Q: What does transition-state theory on r2SCAN+rVV10 (no better than guessing on published processes) give for the initial uptake of MoCl5 after the inhibitor acetic acid (100 Pa; a layer with a one-molecule gap in each cell wherever it stays) on wurtzite CoO(0001) with 5.7 bridging OH per nm² (a model of cobalt's native oxide) versus amorphous SiO2 with 4.1 OH per nm² (p_precursor = 10 Pa) (remark: this method missed its lab check on sticking probabilities; first steps on ideal surfaces, not a film's selectivity; one patch of a glass that a learned potential made; the slab has a lower form; this approach missed its lab check on selectivity; uptake on oxidised Co is rough)?
A: The log10(rate on oxidised Co / rate on SiO2) at 250 °C is 6.4.